First-principles data

atomic hydrogen incorporated interstitially just below the (111)-oriented Mo surface, the most weakly bound atom of an adsorbed layer of 9.7 H atoms/nm² (5 per cell), with the others left on the surface, most stable site up to 2.15 Å deep | rev-vdW-DF2 | Δz of H from the topmost clean-surface atoms (positive outward) -2.84 angstrom | nearest H–Mo separation 1.84 angstrom | distance between H and its nearest H neighbour in the adsorbed layer 3.14 angstrom | H Bader charge -0.47 e
H in place of one Si atom 0.6 Å below the Ni-terminated δ-Ni2Si(100) surface, axes b < a < c, H sits at the side of the vacancy, whose formation is included | rev-vdW-DF2 | Δz of H from the topmost clean-surface atoms (positive outward) 0.11 angstrom | off-site displacement of H 1.46 angstrom | nearest H–Ni separation 1.70 angstrom | H Bader charge -0.24 e | maximum host-atom displacement 0.17 angstrom